Calculated properties

Formula	Space group	Method	Result
GaVO₃	Cmcm, no. 63	r²SCAN+U	shortest Ga–O distance 1.84 Å; shortest V–O distance 2.05 Å
InAlTe₂	I4/mcm, no. 140	r²SCAN+rVV10	shortest Al–Te distance 2.64 Å; nearest-neighbour spacing d(In–In) 3.36 Å